Simulation summary

With B2GP-PLYP-D3(BJ)//ωB97X-D3(BJ), we obtain for the loss of F⁻ from IrFCl on gas-phase electron attachment to leave neutral IrCl (remark: not checked against measurements) a 0 K thermochemical limit for the reaction of 1.23 eV. With B2GP-PLYP-D3(BJ)//ωB97X-D3(BJ), we obtain for dissociative electron ionisation of an isolated MoCl5(SH) molecule into MoCl5⁺, neutral SH and 2 outgoing electrons (remark: not checked against measurements) a 0 K thermochemical limit for the reaction of 10.04 eV. Calculations on the dissociative attachment process e + C3H6 → H + CH3CHCH⁻ in the gas phase (parent molecule: propene) with ωB97M-V//ωB97X-D3(BJ) (remark: not checked against measurements) yield a 0 K thermochemical limit for the reaction of 3.97 eV. With ωB97M-V//ωB97X-D3(BJ), we obtain for the gas-phase ion-pair formation e⁻ + BCl2(OMe) → BCl(OMe)⁺ + Cl⁻ + e⁻ (remark: not checked against measurements) a 0 K thermochemical limit for the reaction of 8.09 eV. With ωB97M-V//ωB97X-D3(BJ), we obtain for the loss of Cl⁻ from NiFCl on gas-phase electron attachment to leave neutral NiF (remark: not checked against measurements) a 0 K thermochemical limit for the reaction of 0.54 eV. Calculations on the gas-phase dissociative electron attachment e⁻ + ZnMe(SiH3) → ZnMe + SiH3⁻ with CCSD(T)//ωB97X-D3(BJ) (remark: not checked against measurements) yield a 0 K thermochemical limit for the reaction of 1.65 eV. With PBE0-D3(BJ)//ωB97X-D3(BJ), we obtain for the gas-phase dissociative electron attachment e⁻ + Si(iPr)4 → Si(iPr)3⁻ + iPr (remark: not checked against measurements) a 0 K thermochemical limit for the reaction of 2.36 eV. Calculations on the gas-phase dissociative ionization e⁻ + Rh(C5Me5)(C2H4) → Rh(C5Me5)⁺ + C2H4 + 2 e⁻ with ωB97M-V//ωB97X-D3(BJ) (remark: not checked against measurements) yield a 0 K thermochemical limit for the reaction of 7.50 eV. With CCSD(T)//ωB97X-D3(BJ), we obtain for the gas-phase ion-pair dissociation e⁻ + ZnFBr → ZnF⁺ + Br⁻ + e⁻ (remark: not checked against measurements) a 0 K thermochemical limit for the reaction of 9.99 eV. Calculations on the gas-phase dissociative ionization e⁻ + LuMe3 → LuMe2⁺ + CH3 + 2 e⁻ with CCSD(T)//ωB97X-D3(BJ) (remark: not checked against measurements) yield a 0 K thermochemical limit for the reaction of 8.75 eV. Calculations on the gas-phase dissociative electron attachment e⁻ + Mo(EtCp)(CO) → Mo(EtCp)⁻ + CO with r²SCAN-D4//ωB97X-D3(BJ) (remark: not checked against measurements) yield a 0 K thermochemical limit for the reaction of 1.42 eV. Calculations on the F⁺ + CHFC + 2e⁻ channel in electron ionization of gaseous CHF=CF (parent molecule: 1,2-difluorovinyl radical) with PBE0-D3(BJ)//ωB97X-D3(BJ) (remark: not checked against measurements) yield a 0 K thermochemical limit for the reaction of 22.06 eV. With B2GP-PLYP-D3(BJ)//ωB97X-D3(BJ), we obtain for the gas-phase dissociative ionization e⁻ + ScH(NHMe)2 → ScH(NHMe) + NHMe⁺ (rearranged) + 2 e⁻ (remark: not checked against measurements) a 0 K thermochemical limit for the reaction of 10.09 eV. With B2GP-PLYP-D3(BJ)//ωB97X-D3(BJ), we obtain for gas-phase Br⁺ formation via e⁻ + GeBr → Ge + Br⁺ + 2e⁻ (remark: not checked against measurements; an atom's spin-orbit lowering may be too small) a 0 K thermochemical limit for the reaction of 15.18 eV. Calculations on dissociative attachment of an electron to an isolated AlF3(py) molecule to give AlF2(py) and an atomic fluorine anion (py: pyridine) with B2GP-PLYP-D3(BJ)//ωB97X-D3(BJ) (remark: not checked against measurements) yield a 0 K thermochemical limit for the reaction of 3.78 eV. Calculations on dissociative electron ionisation of an isolated GaCl2(NH3) molecule into GaCl2⁺, neutral NH3 and 2 outgoing electrons with ωB97M-V//ωB97X-D3(BJ) (remark: not checked against measurements) yield a 0 K thermochemical limit for the reaction of 9.04 eV. With CCSD(T)//ωB97X-D3(BJ), we obtain for the gas-phase ion-pair dissociation e⁻ + TeF4 → TeF3⁺ + F⁻ + e⁻ (remark: not checked against measurements) a 0 K thermochemical limit for the reaction of 9.49 eV. Calculations on loss of a neutral Y atom on electron ionization of gaseous Y(NH2) to leave NH2⁺ and 2 free electrons with PBE0-D3(BJ)//ωB97X-D3(BJ) (remark: not checked against measurements; an atom's spin-orbit lowering may be too small) yield a 0 K thermochemical limit for the reaction of 15.24 eV. With r²SCAN-D4//ωB97X-D3(BJ), we obtain for the electron-capture-induced dissociation of vapor-phase B(PH3) into PH3 and B⁻ (remark: not checked against measurements; a ground state's spin is unsure) a 0 K thermochemical limit for the reaction of 0.18 eV. With r²SCAN-D4//ωB97X-D3(BJ), we obtain for the gas-phase dissociative ionization e⁻ + SiF(NMe2)3 → SiF(NMe2)2⁺ + NMe2 + 2 e⁻ (remark: not checked against measurements) a 0 K thermochemical limit for the reaction of 9.92 eV. With r²SCAN-D4//ωB97X-D3(BJ), we obtain for the gas-phase ion-pair formation e⁻ + SiMe2(OEt)2 → SiMe2(OEt)⁺ + OEt⁻ + e⁻ (remark: not checked against measurements) a 0 K thermochemical limit for the reaction of 9.31 eV. With PBE0-D3(BJ)//ωB97X-D3(BJ), we obtain for the gas-phase ion-pair formation e⁻ + C3H8 → nPr⁺ (rearranged) + H⁻ + e⁻ (parent molecule: propane) (remark: not checked against measurements) a 0 K thermochemical limit for the reaction of 10.75 eV. With CCSD(T)//ωB97X-D3(BJ), we obtain for the gas-phase ion-pair formation e⁻ + GeMe2F → GeMe2⁺ + F⁻ + e⁻ (remark: not checked against measurements) a 0 K thermochemical limit for the reaction of 8.96 eV. Calculations on the gas-phase dissociative ionization e⁻ + LuI → Lu + I⁺ + 2 e⁻ with CCSD(T)//ωB97X-D3(BJ) (remark: not checked against measurements; includes a large, rough spin-orbit shift; an atom's spin-orbit lowering may be too small) yield a 0 K thermochemical limit for the reaction of 14.26 eV.